Computed values

Within rev-vdW-DF2, the band of the O-H stretch of hydrogen-bonded OH bonded to Si (the higher in wavenumber of 2 such; one mode per cell) at the reacting site after the step Hf-O-H* + InMe3 → Hf-O-InMe2* + CH4 (earlier: HfCl4 binds at O-H and loses Cl as HCl, then H2O replaces the grafted group's Cl with OH, releasing HCl (three times)) on α-cristobalite SiO2(101) slab bearing 4.9 single silanols (≡Si-OH) per square nanometer of surface (1.6 nm² surface cell) (remark: the product may have lower forms) is found to have a mean length of the stretching bonds of 0.993 Å.